Calculations on polar Pca2₁ ZrO$_{2}$ containing Sm on 12.5% of cation sites together with compensating O-site vacancies on 3.12% of O sites (0 GPa, Zr$_{28}$Sm$_{4}$O$_{62}$ quasirandom supercell, single configuration) with r2SCAN+rVV10 (remark: a more distorted form of the stress-free polar phase is lower) yield a mean q$_{B}$(Sm) of 2.21 e, a mean q$_{B}$(Zr) of 2.68 e and a mean q$_{B}$(O) of -1.35 e.
Calculations on monoclinic ZrO$_{2}$, space group P21/c, doped with samarium (6.25% of cation sites) and containing 1.56% compensating oxygen vacancies (0 GPa, Zr$_{30}$Sm$_{2}$O$_{63}$ quasirandom supercell, single configuration) with r2SCAN+rVV10 yield a mean q$_{B}$(Sm) of 2.20 e, a mean q$_{B}$(Zr) of 2.68 e and a mean q$_{B}$(O) of -1.35 e.
Calculations on monoclinic (P21/c) HfO2 with Sm on 6.25% of the cation sites and compensating vacancies on 1.56% of the O sites (stress-free, one quasi-random Hf30Sm2O63 cell) with r2SCAN+rVV10 yield a mean q$_{B}$(Sm) of 2.20 e, a mean q$_{B}$(Hf) of 2.72 e and a mean q$_{B}$(O) of -1.36 e.